DFT results

HSE06 ΔSCF on r2SCAN+rVV10 geometries predicts that an O atom (bonded to Ru, and to Hf of the surface) of intact adsorbed RuO4 on hydroxylated m-HfO2(-111) with 2.3 terminal OH, 2.3 bridging OH and 2.3 H2O per nm² (coverage 0.76 per nm²) (remark: its lab check passed, but had no case like this; a bond of the surface opens; less sure, as electrons probably drifted into a level that the hole pulls down) has an O 1s BE (vs. E_vac of the adsorbate-free surface, one-point calibration to experiment) of 535.37 eV and a XPS chemical shift of O 1s from the substrate component of 0.65 eV.

PBEsol on HSE06 geometries predicts that interstitial Si in 4H-SiC (P63mc) (4H polytype, charge +1, spin 1/2, about C1 symmetry, nucleus: Si with 4 C at 1.82 to 2.02 Å and 1 Si at 2.36 Å, with the most spin) (remark: this charge is never the stable one; probably depends on the cell's size; sensitive to the k-mesh) has a ∫(ρ↑ − ρ↓) dV over the atom's Voronoi cell of 0.060 electrons.

harmonic transition-state theory on RPBE//rev-vdW-DF2 gives Hf(CH3O)(CH3)* dissociation into Hf(CH3O)* + CH3* on the silicon-terminated (210) surface of HfSi (b < c < a setting) a 200 °C forward rate constant, log10(k/s⁻¹) of -3.9, a 300 °C forward rate constant, log10(k/s⁻¹) of -1.0, a 400 °C forward rate constant, log10(k/s⁻¹) of 1.0 and a lg(k_rev/s⁻¹) at 300 °C, site-normalised, unit coverages of 10.6.

r2SCAN+rVV10 gives the band of the symmetric C-H stretch of CH3 bonded to C (2 modes per cell) at the reacting site after the step Ru(dmbd)(CO)3 → Ru(dmbd)(CO)2* + CO* (dmbd = 2,3-dimethylbutadiene) on clean Mo(110) (1.1 nm² cell) (remark: the product may have lower forms) a mean internuclear distance r of the bonds taking part in the stretch of 1.095 angstrom and a Cartesian interatomic force constant along the bond of 29.3 eV/Å².

r2SCAN predicts that CuBe (Pm-3m) (in tension along [111], other stresses relaxed) (remark: past the first instability in r2SCAN) has a length of the most stretched Cu–Be bond at 27.5% tensile strain of 2.950 angstrom and a length of the most stretched Cu–Be bond at 30% tensile strain of 3.008 angstrom.

PBEsol on HSE06 geometries gives the Ge_Zr–Ge_Zr center in m-ZrO2 (charge -1, spin 1/2, about C1 symmetry, nucleus: Ge with 3 O at 1.83 to 1.87 Å, part of the defect and with the most spin) (remark: this charge is never the stable one; the isotropic part lacks core polarization) a ⁷³Ge isotropic HF parameter a of -911 MHz and a b(⁷³Ge) (hyperfine tensor with A∥ = a + 2b) of -12.7 MHz.

optB88-vdW//rev-vdW-DF2 predicts that the dissociation of adsorbed CH3CH2CH2CH3 into adsorbed CH3CH2CH2CH2 and H on the Al/Ru-terminated RuAl(110) surface (remark: the same calculation in rev-vdW-DF2 missed its lab check) has a barrier height from the adsorbed reactant to the transition state of 0.74 eV and a saddle-point energy with respect to the gaseous reactant of 0.04 eV.

r2SCAN gives B on In's site in InAl3As4 (P-43m) (an ordered alloy) a Bader charge on B for defect charge state q = 0 of 0.26 e.

HISS gives V_O–S complex near the a-HfO2/a-InGaZnO4 interface (0.8 Å into the amorphous InGaZnO4 from interface 1) (remark: one site in one model; a metastable level in HSE06; the glass itself may hold the carrier; the passivant doesn't stay bonded at the defect; includes a wider rearrangement of the stack; an unsure charge correction; the same calculation in HSE06 missed its lab check) a (+6/+5) charge transition level above the a-InGaZnO4 VBM of 2.82 eV.

LAK on r2SCAN geometries predicts that a Ga atom (bonded to 4 O; 3.47 Å from the defect) at an O vacancy holding one H (charge -1; as H on metal; the missing O was bonded to 3 Ga; nearest metals Ga at 1.4 Å, Ga at 1.9 Å, Ga at 2.0 Å, Ga at 3.2 Å and Ga at 3.5 Å) in amorphous In-Ga mixed oxide with a molar In-to-Ga ratio of 1:5 (remark: such values missed their lab check; a learned potential made the glass; metals trap two of the electrons, and in HSE06 such forms are almost never as stable as charge +1) has a gallium-71 quadrupolar coupling C_Q of -19.2 MHz.

r2SCAN+rVV10 gives the clean Ru(10-10) surface after uptake of 6.5 F atoms/nm² (0.92 nm² cell) (remark: its electronic state is in doubt; r2SCAN+rVV10's magnetism here may be an artefact) a mean QTAIM (Bader) atomic charge of added F bonded to 2 Ru of -0.62 e and a mean length of the F-Ru bonds formed by added F with Ru coordination number 2 of 2.077 angstrom.

HISS gives Ge on Hf's site in HfZrO4 (Pc) (net spin 1 μB at charge -1 and 0 μB at charge -2) (remark: one charge is never the lowest (negative U)) a configuration coordinate displacement ΔQ for the -1/-2 transition of 2.19 amu^½ Å and a largest atom displacement on changing charge state, -1/-2 of 0.15 angstrom.

r2SCAN+rVV10//rev-vdW-DF2 predicts that the reaction Ni(CH2CHCH2)(Cp)* → Ni(CH2CCH2)(Cp)* + H* on Ni-terminated δ-Ni2Si(100) (axes b < a < c) precovered with 5.7 CH3 per nm² (1.05 nm² cell) (remark: the same calculation in rev-vdW-DF2 missed its lab check on clean surfaces' barriers; the layer rearranges into a higher form than its reference, and a lower one may exist; any barrier to entering the layer is left out) has a saddle-point energy with respect to the gaseous reactant of 0.04 eV.

r2SCAN+rVV10 on rescaled r2SCAN geometries predicts that Br trapped at a vacancy of Al in Ni3Al (Pm-3m) (remark: not checked against measurements; run without spin, though r2SCAN would give the crystal moments; the small cell strains the interstitial, raising its energy) has a log10 of the vacancy-to-host-atom ratio at which half of the bromine is trapped at 100 °C of -76.0, a log10 of the vacancy-to-host-atom ratio at which half of the bromine is trapped at 400 °C of -42.7 and a log10 of the vacancy-to-host-atom ratio at which half of the bromine is trapped at 800 °C of -27.3.

HSE06 gives the N_O–Si_Y center in cubic Y2O3 (charge -1, spin 1/2, on the Y site with 6 O at a mean 2.28 Å, about C1 symmetry, nucleus: Y with 6 O at 2.19 to 2.62 Å, with the most spin) (remark: this charge is never the stable one) a ∫(ρ↑ − ρ↓) dV over the atom's Voronoi cell of 0.232 electrons, a spin-up minus spin-down s occupation in the atom's PAW sphere of 0.017 electrons, a p contribution to the site's PAW-sphere spin magnetisation of 0.036 electrons, a d contribution to the site's PAW-sphere spin magnetisation of 0.099 electrons and an atomic f spin population ρf (PAW sphere) of 0.002 electrons.

rev-vdW-DF2//r2SCAN+rVV10 predicts that the reaction Al-O-H* + InMe3 → Al-O-InMe2* + CH4 (next cycle's ligand exchange; following O-H* + AlMe3 → O-AlMe2* + CH4 and then O-AlMe2* + H2O → O-AlMe(OH)* + CH4 and then O-AlMe(OH)* + H2O → O-Al(OH)2* + CH4; the grafted Al is bonded to one O and one OH of the surface) on (101) face of α-cristobalite (SiO2) bearing 4.9 single silanols (≡Si–OH) per square nanometre (1.63 nm² cell) (remark: not checked against measurements; the reference surface relaxed to a lower form; the starting fragment isn't quite the equation's) has a reactant adsorption energy (negative if bound) of -0.95 eV, an energy of the separated products relative to the separated reactants of -1.92 eV, an energy of the adsorbed products relative to the separated reactants, prior to desorption of -2.13 eV and an energy change on desorption of the product molecule (adsorbed → gas) of 0.21 eV.

rev-vdW-DF2 gives subsurface interstitial O under the TiN(100) surface (1.4 O atoms/nm², most stable site 2.15 to 4.3 Å deep) a maximum host-atom displacement of 0.42 angstrom and an energy penalty for host lattice deformation of 2.88 eV.

HSE06 on r2SCAN geometries predicts that interstitial Li at the P core of the 90° Shockley partial in InP (F-43m) (Burgers vector 1/6⟨112⟩, line along ⟨110⟩, glide plane (111), core structure: glide set, with the double-period reconstruction, one defect per 16.7 Å of line) (remark: the same calculation in r2SCAN missed its lab check in Si; only the best place tried, as it's hardly bound or is repelled; includes the potential of a charged line, which depends on the cell) has a binding energy to the dislocation in charge state +1 (positive = attractive) of -0.11 eV.

r2SCAN molecular dynamics gives one impact of a neutral 15 eV Ar atom on clean MgO(100) (incident along the normal, aimed at a point 0.1 Å from the highest Mg atom, on a line that passes 0.10 Å from Mg at the top and 0.09 Å from O 2.1 Å below the top, slab at 0 K) (remark: the total energy wasn't well conserved; one trajectory, not a mean) a final kinetic energy of the remaining atoms after 217 fs of 4.44 eV, a final potential energy gain after 217 fs of 4.82 eV and a final energy loss to the surrounding solid through damping after 217 fs of 3.13 eV.

DD-RSH-CAM gives Br_Te in 2H-MoTe2 (remark: this method missed its lab check) a highest stable defect charge state of 1 e and a minimum stable charge state of -1 e.

r2SCAN on HSE06 geometries predicts that Al on B's site next to C on B's site in h-BN (P63/mmc) (at the measured lattice, charge 0, spin 1/2, about C1 symmetry, nucleus: N with 1 C at 1.43 Å and 2 B at 1.45 to 1.49 Å, 1.43 Å from the atom with the most spin) (remark: in a test radical the isotropic part was over 25% off the all-electron value) has an isotropic ¹⁴N hfcc of -3.05 MHz and a ¹⁴N anisotropic hyperfine constant b (A∥ = a + 2b) of 0.99 MHz.

RPBE predicts that a single Cr adatom at an A step (with a square microfacet) of Ir(111) (remark: the same calculation in r2SCAN+rVV10 missed its lab check on metal adatoms) has an adsorption energy at the step foot, relative to the free atom (negative = bound) of -4.102 eV.

r2SCAN+rVV10 gives the band of the skeletal bend at N bonded to two C and two Cu (mixed with the rock of CH3 bonded to N; the higher in wavenumber of 2 such; one mode per cell) at the reacting site after the step SiMe3(NMe2) → SiMe3* + NMe2* on clean Cu(111) (0.9 nm² cell) (remark: not checked against measurements; the product may have lower forms) an infrared band strength per cell for out-of-plane polarisation of 0.2 km/mol.

r2SCAN on HSE06 geometries predicts that the Au_Si–Se_Si center in diamond cubic Si (Fd-3m) (charge +1, spin 1, about C3v symmetry, nucleus: Si with 4 Si at 2.35 to 2.36 Å, 7.71 Å from the atom with the most spin, mean of 6 alike) (remark: the ground state is unsure) has a ∫(ρ↑ − ρ↓) dV over the atom's Voronoi cell of 0.016 electrons.